Simulation summary

formula	theory	internal Al-I bond length of the adsorbate [Å]
Al(CH3CH(CH2)CH3)2I adsorbed on Al/Cu-terminated η2-CuAl(001) (axes b < c < a)	rev-vdW-DF2	2.76